DFT results

According to r2SCAN ΔSCF, an O atom (neighbours Ga at 1.90 Å (which has 4 O), Ga at 1.93 Å (4 O), Ga at 1.96 Å (5 O); 2.3 Å from the defect) at an O vacancy holding one H (charge +1; as H on metal; the missing O was bonded to 3 Ga; nearest metals Ga at 1.9 Å, Ga at 1.9 Å, Ga at 2.2 Å, Ga at 3.2 Å and Ga at 3.4 Å) in amorphous Ga2O3 (a-Ga2O3) (remark: not checked against measurements; a learned potential made the glass; without the cell's charged background, about 0.2 eV higher per unit of positive charge) has an oxygen 1s core-level binding energy minus its mean value in the film without defects of 0.43 eV.
According to HSE06 ΔSCF on r2SCAN geometries, an O atom (neighbours Ga at 1.87 Å (which has 4 O), Ga at 1.98 Å (4 O), Zn at 2.05 Å (3 O), In at 2.18 Å (5 O); 2.54 Å from the defect) at an O vacancy (charge 0; the missing O was bonded to 2 In, 1 Ga and 1 Zn; nearest metals Zn at 1.7 Å, Ga at 1.7 Å, In at 2.4 Å, In at 2.4 Å and Ga at 3.3 Å) in amorphous In-Ga-Zn oxide (In:Ga:Zn = 4:1:1) (remark: not checked against measurements; a learned potential made the glass) has an oxygen 1s core-level binding energy minus its mean value in the film without defects of 0.96 eV.
According to PBEsol ΔSCF on r2SCAN geometries, a N–Sc defect pair (N_O–Sc_Hf) in ordered Hf0.5Zr0.5O2 (space group Pc) (polar orthorhombic phase, Hf and Zr in alternate (001) planes, charge 0, on the O site with 2 Hf at 2.04 to 2.13 Å and 1 Zr at 2.17 Å, atom: O with 1 N at 1.52 Å, 1 Sc at 2.02 Å and 1 Zr at 2.13 Å, 1.5 Å from the defect) (remark: such values missed their lab check) has an oxygen 1s core-electron binding energy minus its value at the same site in the defect-free lattice of 1.47 eV and an O 1s core-level shift with respect to the site-averaged pristine bulk value of 1.24 eV.
At the PBEsol ΔSCF on r2SCAN geometries level, Si on C's site next to interstitial O in 4H-SiC (space group P63mc) (4H polytype, charge 0, on the C site with 4 Si at 1.89 Å, atom: O with 2 Si at 1.59 to 1.61 Å, part of the defect) (remark: such values missed their lab check) shows an O 1s core-level shift with respect to O_C in the +2 charge state of -3.00 eV.
According to r2SCAN ΔSCF on HSE06 geometries, an O atom (bonded to 1 H at 0.98 Å, 1 Zr at 2.25 Å and 2 Hf at 2.27 Å; bonded to the added H; 4.4 Å into the amorphous Hf0.5Zr0.5O2 from the SiO2/Hf0.5Zr0.5O2 interface nearest the channel's upper face) at interstitial H (charge +1; 4.9 Å into the amorphous Hf0.5Zr0.5O2 from the SiO2/Hf0.5Zr0.5O2 interface nearest the channel's upper face) in a stack of Hf0.5Zr0.5O2/SiO2 on Si(001) (remark: atoms' shifts narrowly missed their lab check; one small model of the interface; a final state kept from drawing electrons into an empty level; includes this model's interface dipole) has an O 1s BE shift vs. the mean BE inside defect-free a-SiO2 on the channel's top surface of 0.43 eV.
At the PBEsol ΔSCF on r2SCAN geometries level, an O atom (bonded to 1 Si at 1.86 Å and 3 W at 2.09 to 2.31 Å; bonded to the added Si; 1.4 Å outside the electrode's outer plane) at Si on Hf's site (2.8 Å into the monoclinic HfO2(010) from the electrode's outer plane) in a stack of monoclinic HfO2(010) film contacted on both sides by W(110) (remark: atoms' shifts narrowly missed their lab check; one small model of the interface; includes a wider rearrangement of the stack; atoms move off their sites) shows a ΔBE (O 1s, same atom, with defect minus without) of 0.47 eV, an O 1s core-level shift in the initial-state approximation, with respect to the same atom in the absence of the defect of 0.94 eV and a final-state contribution to the O 1s core-level shift relative to the same atom without the defect of -0.47 eV.
According to r2SCAN ΔSCF on HSE06 geometries, an O atom (bonded to 2 Si at 1.61 to 1.64 Å with an angle of 132°; 4.2 Å from the defect's centre; 0.8 Å into the amorphous SiO2 from the Si0.75Ge0.25/SiO2 interface at the channel's upper face) at a Si vacancy with added 2 H (charge -1; spin moment 1 μB; 2.5 Å into the Si0.75Ge0.25 from the Si0.75Ge0.25/SiO2 interface at the channel's upper face) in a stack of HfO2/SiO2 on strained Si0.75Ge0.25(001) with the in-plane lattice constant of Si (remark: atoms' shifts narrowly missed their lab check; one small model of the interface; the alloy is an ordered stand-in; the mean of any spin-split line) has an O 1s BE shift vs. the mean BE inside defect-free a-SiO2 on the channel's top surface of -0.75 eV.
At the HSE06 ΔSCF on r2SCAN geometries level, an O atom (of a hydroxyl; neighbours In at 2.19 Å (which has 5 O), In at 2.22 Å (6 O), In at 2.44 Å (6 O); H at 0.984 Å; 0.98 Å from the defect) at interstitial H (charge -1; as a hydroxyl; nearest metals In at 2.5 Å, In at 2.6 Å, In at 2.6 Å, In at 2.8 Å and In at 2.9 Å) in amorphous oxide of In and Zn in the atomic ratio 5:1 (remark: a learned potential made the glass; it may ionize in a larger cell; metals trap two of the electrons, and in HSE06 such forms are almost never as stable as charge +1; without the cell's charged background, about 0.2 eV higher per unit of positive charge) shows an oxygen 1s core-level binding energy minus its mean value in the film without defects of 1.13 eV.
At the LAK ΔSCF on r2SCAN geometries level, an O atom (of a hydroxyl; neighbours Zn at 2.01 Å (which has 4 O), In at 2.12 Å (4 O), Zn at 2.18 Å (5 O); H at 1.013 Å; 1.01 Å from the defect) at interstitial H (charge -1; as a hydroxyl; nearest metals In at 2.3 Å, Zn at 2.3 Å, Zn at 2.6 Å, In at 2.7 Å and In at 2.8 Å) in amorphous In-Ga-Zn oxide (In:Ga:Zn = 3:1:1) (remark: a learned potential made the glass; it may ionize in a larger cell; metals trap two of the electrons, and in HSE06 such forms are almost never as stable as charge +1; without the cell's charged background, about 0.2 eV higher per unit of positive charge) shows an oxygen 1s core-level binding energy minus its mean value in the film without defects of 1.57 eV.
According to HSE06 ΔSCF on r2SCAN geometries, an O atom (neighbours Ga at 1.86 Å (which has 4 O), Ga at 1.90 Å (5 O), In at 2.10 Å (6 O)) in amorphous oxide of In and Ga in the atomic ratio 1:1 (defect-free, quenched sample 7) (remark: not checked against measurements; a learned potential made the glass) has an oxygen 1s core-level binding energy minus its mean value in the film without defects of -0.22 eV.
At the PBEsol ΔSCF on r2SCAN geometries level, La on Zr's site next to interstitial H in ZrSiO4 (space group I41/amd) (charge 0, atom: O with 1 H at 0.99 Å, 1 Si at 1.70 Å, 1 Zr at 2.37 Å and 1 La at 2.59 Å, 1.0 Å from the defect) (remark: such values missed their lab check) shows an O 1s binding energy shift with respect to the pristine bulk of 2.19 eV.
At the r2SCAN ΔSCF level, an O atom (neighbours Ga at 1.84 Å (which has 4 O), Ga at 1.87 Å (4 O), Zn at 2.00 Å (4 O), In at 2.34 Å (5 O)) in amorphous phase of In-Ga-Zn-O with 1:4:1 cation stoichiometry (defect-free, quenched sample 5) (remark: not checked against measurements; a learned potential made the glass) shows an oxygen 1s core-level binding energy minus its mean value in the film without defects of 0.93 eV.